Computed values

Calculations on half-Heusler TiPdGe with PBEsol+DMFT yield a largest lasting moment of a d shell in the paramagnet of 0.000 μB and a largest instantaneous moment of a d shell of 1.605 μB.
Calculations on the (110) surface of In2GeTe (I-42d) (4.5 Å film) with r2SCAN meta-GGA yield an ionization energy of 5.19 eV.
With r2SCAN meta-GGA, we obtain for a neutral Hf vacancy (site 2 of 4) in Hf4Zr3C7 (R3m) (42-atom cell) a density of states within about 0.4 eV of the Fermi level of 0.254 states/eV per atom.
With GAM, we obtain for the (001) face of Co1 Nb1 (No. 62) (5.0 Å slab) a density of states within about 0.2 eV of the Fermi level of 1.046 states/eV per atom.
With HSE06 hybrid DFT, we obtain for the (010) surface of CsAsH (C2/m) (11.3 Å film) an electron affinity of 1.46 eV.
With TASK, we obtain for Sn$_{\mathrm{V}}$ (4-fold site) in K3 O14 V5 (No. 157) (substituted fraction x = 1/10) a net spin moment of the cell of 1 μB and a largest spin moment on one atom of 0.186 μB.
With DFT-LDA, we obtain for the (100) face of tetragonal Heusler Rh$_2$CoSb (5.9 Å slab) a work function of 4.65 eV.
With rMS-RPBEl, we obtain for the (0001) face of Ca3 In1 N3 (No. 176) (7.5 Å slab) an electron affinity of 2.67 eV.
With r²SCAN+rVV10, we obtain for Cs substituting for Rb in Rb2NiF5 (P4/mmm) (1 in 8) a net spin moment of the cell of 4 μB and a largest spin moment on one atom of 0.911 μB.
With mBEEF, we obtain for Sn$_{\mathrm{Zr}}$ in a sheet of Hf3 Se10 Zr2 (substituted fraction x = 1/4) an ionization energy of 6.27 eV.
With HSE06 hybrid DFT, we obtain for the (110) surface of Y5Ag (P4/mmm) (10.0 Å film) a work function of 2.78 eV.
Calculations on the (10$\bar{1}$0) face of In2 Se1 (No. 164) (10.5 Å slab) with DFT-LDA yield a density of states within about 0.2 eV of the Fermi level of 0.202 states/eV per atom.
With r²SCAN+SOC, we obtain for the (101) surface of Mg5Au4Ge (P4/mmm) (9.5 Å film) (remark: doubtful: it includes the strain energy of another functional's geometry) a surface energy of 1.08 J/m2.
Calculations on the (001) face of γ-MnO$_2$ (No. 12) (6.0 Å slab) with HSE06 hybrid DFT (remark: not the ground state) yield a surface energy of 0.87 J/m2.
With MACE-MPA-0 (machine-learned potential), we obtain for the (100) face of O4 Sr2 Ta1 (No. 139) (10.0 Å slab) a surface energy of 0.69 J/m2.
With DFT (PBEsol), we obtain for the (010) surface of Cd4ZnTe5 (Cm) (6.8 Å film) an electron affinity of 3.69 eV.